Simulation summary

When O8 Pu1 S2 Tl1 in C2/m is calculated with r2SCAN shifted to the HSE06 gap, the onset of direct absorption at 1 per μm is 4.10 eV, the calculated onset above band gap is 0.37 eV, the onset of direct absorption at 10 per μm is 6.75 eV, the direct absorption at 589 nm is 0.00 per μm and the efficiency of an ideal solar cell 0.5 μm thick by direct absorption is 0.0 %.
When Ge1 K2 Se3 in P-1 is calculated with r2SCAN+rVV10 shifted to the HSE06 gap, the onset of direct absorption at 1 per μm is 2.86 eV, the calculated onset above band gap is 0.20 eV, the onset of direct absorption at 10 per μm is 3.31 eV, the direct absorption at 589 nm is 0.00 per μm and the efficiency of an ideal solar cell 0.5 μm thick by direct absorption is 6.1 %.
When B1 O3 Y1 in Pnma is calculated with r2SCAN shifted to the HSE06 gap, the onset of direct absorption at 1 per μm is 7.27 eV, the calculated onset above band gap is 0.60 eV, the onset of direct absorption at 10 per μm is 7.65 eV, the direct absorption at 589 nm is 0.00 per μm and the efficiency of an ideal solar cell 0.5 μm thick by direct absorption is 0.0 %.
We ran r2SCAN+U shifted to the HSE06 gap on CaMo2O(PO4)2 in Pnma and found that its onset of direct absorption at 1 per μm is 3.34 eV, its calculated onset above band gap is 0.49 eV, its onset of direct absorption at 10 per μm is 5.11 eV, its direct absorption at 589 nm is 0.00 per μm and its efficiency of an ideal solar cell 0.5 μm thick by direct absorption is 1.5 %.
We ran r2SCAN shifted to the HSE06 gap on the calcium hafnium zirconium oxide Ca<sub>2</sub>HfZrO<sub>6</sub> in P2<sub>1</sub>/c and found that its onset of direct absorption at 1 per μm is 5.99 eV, its calculated onset above band gap is 0.13 eV, its onset of direct absorption at 10 per μm is 6.23 eV, its direct absorption at 589 nm is 0.00 per μm and its efficiency of an ideal solar cell 0.5 μm thick by direct absorption is 0.0 %.
We ran r2SCAN shifted to the HSE06 gap on the barium lanthanum indium oxide BaLaInO<sub>4</sub> in Pca2<sub>1</sub> and found that its onset of direct absorption at 1 per μm is 4.63 eV, its calculated onset above band gap is 0.46 eV, its onset of direct absorption at 10 per μm is 5.30 eV, its direct absorption at 589 nm is 0.00 per μm and its efficiency of an ideal solar cell 0.5 μm thick by direct absorption is 0.0 %.
When the rubidium copper indium chloride RbCuInCl<sub>6</sub> in C2 is calculated with r2SCAN+rVV10 shifted to the HSE06 gap, the onset of direct absorption at 1 per μm is 3.15 eV, the calculated onset above band gap is 0.22 eV, the onset of direct absorption at 10 per μm is 4.09 eV, the direct absorption at 589 nm is 0.00 per μm and the efficiency of an ideal solar cell 0.5 μm thick by direct absorption is 1.1 %.
We ran r2SCAN+rVV10 shifted to the HSE06 gap on K5AgO2Te in P4/mmm and found that its onset of direct absorption at 1 per μm is 3.23 eV, its calculated onset above band gap is 0.59 eV, its onset of direct absorption at 10 per μm is 3.90 eV, its direct absorption at 589 nm is 0.00 per μm and its efficiency of an ideal solar cell 0.5 μm thick by direct absorption is 2.5 %.